First-principles data

Crystal & Symmetry & System & Theory & Remark & Result \\
\hline
BiFeCr2O8 & C2/m & - & r2SCAN & - & bandwidth of the spin-wave dispersion 165 meV; exchange stiffness 2.9 pJ/m \\
rhombohedral Sc$_2$ZrS & R3m & - & r2SCAN & - & number of electrons per f.u. not assigned to any atom 0.07 \\
monoclinic La$_3$CoGa$_2$ & C2/c & - & r2SCAN & - & shear elastic modulus 21.1 GPa; E 56.1 GPa; Poisson's ratio σ 0.33; bulk modulus −V(∂P/∂V) 55.1 GPa; elastic anisotropy (universal index) 0.46 \\
hexagonal Ti$_2$IrGa$_3$ & P6$_3$/mmc & 193Ir Mössbauer spectrum & r2SCAN & - & Ir Mössbauer ΔE$_Q$ 1.17 mm/s; principal component of the electric field gradient at the iridium site 7.57 ×10²¹ V/m²; asymmetry parameter of the electric field gradient at Ir 0.06 \\
Y2NiAuAl6 & P4mm & 197Au Mössbauer spectrum & r2SCAN & - & Au Mössbauer ΔE$_Q$ 0.09 mm/s; principal component of the electric field gradient at the gold site 0.86 ×10²¹ V/m²; asymmetry parameter of the electric field gradient at Au 0.00 \\
tetragonal MgHfIr$_4$Zn$_2$ & P4/mmm & 193Ir Mössbauer spectrum & r2SCAN & - & Ir Mössbauer ΔE$_Q$ -0.25 mm/s; principal component of the electric field gradient at the iridium site -1.57 ×10²¹ V/m²; asymmetry parameter of the electric field gradient at Ir 0.27 \\
Zr2N2S & P63/mmc & - & r²SCAN+SOC & The undoped crystal's own electrons and holes change the coefficient by 10 μV/K or more up to 10¹⁸ per cm³ at 900 K, and the second set's often at heavier doping and lower temperature too. Those values hang on the gap, and on giving electrons and holes the same relaxation time. r2SCAN usually makes a gap too narrow. HSE06 gives these bands a gap of 1.43 eV & intrinsic Seebeck coefficient at 900 K with DOS scattering 81 μV/K \\
tetragonal LaTiAs & P4/nmm & - & r2SCAN & - & Ti quadrupolar coupling constant C$_Q$ (absolute value) 11.3 MHz; position of the highest-frequency peak in the titanium NQR spectrum 2.42 MHz \\
orthorhombic Sc$_2$W$_3$O$_{12}$ (scandium tungstate) & Pbcn & F substitutional on O (FO), site 8d at 0.17 0.36 0.2 & r²SCAN with HSE06 band edges & - & E$_c$ − ε(0/-1) 0.33 eV \\
rhombohedral ScInSe$_2$ & R3m & interstitial In (In$_\text{i}$) & HSE06 & - & ε(0/-1) − E$_v$ 0.00 eV; E$_c$ − ε(0/-1) 0.40 eV \\
PdV4S8 & I-4m2 & - & r2SCAN & - & bulk resistivity times mean free path along the axis where the product is largest 99.7 ×10⁻¹⁶ Ω m²; spin polarisation of the current -68 % \\
LaFe2Al3 & P6/mmm & - & r2SCAN & - & principal component of the electric field gradient at the aluminum site -1.94 ×10²¹ V/m²; asymmetry parameter of the electric field gradient at Al 0.86; Al quadrupolar coupling constant C$_Q$ (absolute value) 6.86 MHz; position of the highest-frequency peak in the aluminum NQR spectrum 1.86 MHz \\